In2Ga2As3Sb (space group Fmm2) by SevenNet-0 (machine-learned potential) => B0 45 GPa
SrReTeO6 (space group P312) by GGA-PBEsol => B0 89 GPa
SrAsP2 (space group P-1), on the lattice of BaAsP2 by r²SCAN => B0 29 GPa
NbMo3CN3 (space group P3m1) by SevenNet-0 (machine-learned potential) => B0 319 GPa
SbAsTe3 (space group C2/m) by PET-OMAD-S+D3(BJ) (machine-learned potential) => B0 51 GPa
Au4Ga3Bi3 (space group P3m1) by PET-OMAD-S (machine-learned potential) => B0 77 GPa
K4ThS4 (space group C2/m) by r²SCAN => B0 22 GPa
LaCoZn (space group P-62m) by SevenNet-0 (machine-learned potential) => B0 73 GPa
Fe4IrNiSi2 (space group P-4m2) by PET-OMat-S (machine-learned potential) => B0 207 GPa
alpha-IrSn4 by GGA-PBEsol => B0 92 GPa
InGa5P3As3 (space group Pmm2) by GGA-PBEsol => B0 73 GPa
Ti4PbSiN2 (space group P2/m) by PET-OMAD-S (machine-learned potential) => B0 148 GPa
InBAsSb (space group P4/mmm) by r²SCAN => B0 76 GPa
Ti5Ni4Al (space group P4/mmm) by r²SCAN => B0 152 GPa
CaH2 (space group P4/nmm) by GGA-PBEsol => B0 46 GPa
Hf4ZrFe5 (space group P4/mmm) by GGA-PBEsol => B0 185 GPa
Cs2CaZn2S4 (space group C2/m) by GGA-PBEsol => B0 32 GPa
MnCoF6 (space group R-3) by GGA-PBEsol => B0 40 GPa
CsGeO6Br (space group P312) by r²SCAN => B0 64 GPa
KLaS2 (space group R-3m) by CHGNet 0.3.0 (machine-learned potential) => B0 35 GPa
Pb4PSbBr2 (space group P2/m) by PET-OMat-S (machine-learned potential) => B0 33 GPa
VCrB2 (space group P-1) by SevenNet-0 (machine-learned potential) => B0 287 GPa
BaCuZnGe2 (space group I-4m2) by GGA-PBEsol => B0 69 GPa
Cd7SSe4Te2 (space group R-3m) by MACE-MPA-0 (machine-learned potential) => B0 51 GPa